{"compound": "scheelite-type barium tungsten oxide", "method": "GLLB-SC", "computed minimum vertical band gap [eV]": 7.436}
{"compound": "Mg2AgO6Cl", "space_group": "R3", "method": "DFT (PBEsol)", "E_f [eV atom⁻¹]": -0.8}